| Crystal | Case | Theory | Remark | Result |
|---|---|---|---|---|
| amorphous InGaZnO4 | O atom (bonded to 2 In, 1 Ga and 1 Zn; 2.68 Å from the defect) at an O vacancy holding two H (charge 0; as one H on metal and a hydroxyl; the missing O was bonded to 3 In; nearest metals In at 2.0 Å, In at 2.2 Å, In at 2.3 Å, Zn at 3.0 Å and In at 3.2 Å) | DFT (r2SCAN) | such values missed their lab check; a learned potential made the glass; includes a lasting rearrangement of the glass | quadrupole coupling C_Q of ¹⁷O 1.74 MHz; field-gradient asymmetry η 0.50 |
| amorphous In-Ga-Zn oxide (In:Ga:Zn = 1:1:4) | O atom (bonded to 1 In and 3 Zn at 1.95 to 2.29 Å), defect-free, quenched sample 5 | HSE06 on r2SCAN geometries | such values missed their lab check; a learned potential made the glass | quadrupole coupling C_Q of ¹⁷O -2.74 MHz |